Computed values

We ran r2SCAN-D4/SMD//B3LYP-D4 on the Si-N bond-breaking step in wet etching of SiCN (modeled by the Si(OH)$_3$-N(CH$_3$)SiH$_3$ cluster) by liquid water (+3 explicit H2O, pure H2O, associative) (remark: this method missed its lab check; the change with temperature is unreliable; ωB97M-V's Si-N barriers are far below those from measured etch rates) and found that its log10 of the Eyring rate constant per bond (s⁻¹) in pure water at 80 °C is 1.2 and its log10 of the Eyring rate constant per bond (s⁻¹) in pure water at 160 °C is 1.8. We ran r2SCAN-D4/SMD//B3LYP-D4 on Ge cluster model Ge(OH)F$_2$-GeH$_3$ undergoing Ge-Ge oxidation by HO$_2$⁻ in water (reactants plus 3 explicit H2O, etchant conc. 1 M, multistep oxidative route) (remark: this method missed its lab check; the change with temperature is unreliable; B3LYP-D4 and ωB97M-V disagree, so the saddle may be misplaced; ωB97M-V's barriers for Ge and SiGe are far above those from measured etch rates) and found that its log10 of the Eyring rate constant per bond (s⁻¹) at 80 °C and 1 M etchant is 2.6. We ran ωB97M-V/C-PCM//B3LYP-D4 on the aqueous cleavage of the Si-O bond of Si(CH3)2(OH)-OSiH3 (a cluster model of a low-k organosilicate) by HO2⁻ (keeping its O-O bond) (3 further explicit waters, etchant at 1 mol/L, associative path) (remark: this method missed its lab check; the change with temperature is unreliable) and found that its log10 of the Eyring rate constant per bond (s⁻¹) at 80 °C and 1 M etchant is 3.9. When Ge-O bond breaking by HF$_2$⁻(aq) in GeO$_2$ modeled as a GeF$_3$-OGe(OH)$_3$ cluster (explicit solvation by 3 further H2O, 1 mol dm⁻³ etchant, by an associative mechanism) is calculated with ωB97M-V/C-PCM//B3LYP-D4 (remark: this method missed its lab check; the change with temperature is unreliable), the log10 of the Eyring rate constant per bond (s⁻¹) at 80 °C and 1 M etchant is 5.4. When the Si-O bond-breaking step in wet etching of a silylated oxide or low-k film by aqueous HF$_2$⁻ (cluster model Si(OH)$_3$-OSi(CH$_3$)$_3$) (explicit solvation by 3 further H2O, 1 mol dm⁻³ etchant, by an associative mechanism) is calculated with PBE0-D3(BJ)/SMD//B3LYP-D4 (remark: this method missed its lab check; the change with temperature is unreliable), the log10 of the Eyring rate constant per bond (s⁻¹) at 80 °C and 1 M etchant is -2.0. We ran r2SCAN-D4/SMD//B3LYP-D4 on aqueous peracetic acid–HF oxidation of the Si–Si bond of Si(SiH$_3$)$_2$F–SiH$_3$ as a molecular model of silicon (3 more explicit waters, c(etchant) = 1 mol/L, etchant preassembled, oxidation in multiple steps) (remark: this method missed its lab check; the change with temperature is unreliable) and found that its log10(k$_{Eyring}$/s⁻¹) per bond at 80 °C with 1 mol/L pre-associated etchant is 5.5. When the Si-Si oxidation step for Si in HCl/H$_2$O$_2$/H2O solution (cluster model: SiHF$_2$-SiH$_3$) (3 more explicit waters, c(etchant) = 1 mol/L, etchant preassembled, oxidation in multiple steps) is calculated with ωB97M-V/C-PCM//B3LYP-D4 (remark: this method missed its lab check; the change with temperature is unreliable), the log10(k$_{Eyring}$/s⁻¹) per bond at 80 °C with 1 mol/L pre-associated etchant is -1.7. We ran LC-ωPBE-D3(BJ)/SMD//B3LYP-D4 on the aqueous cleavage of the Si-O bond of Si(OH)3-OC(O)CH3 (a cluster model of deposited SiO2) by water (helped by H3PO4) (explicit solvation by 3 further H2O, 1 mol dm⁻³ etchant, by an associative mechanism) (remark: this method missed its lab check; the change with temperature is unreliable) and found that its log10 of the Eyring rate constant per bond (s⁻¹) at 80 °C and 1 M etchant is 4.0 and its log10 of the Eyring rate constant per bond (s⁻¹) at 160 °C and 1 M etchant is 3.5.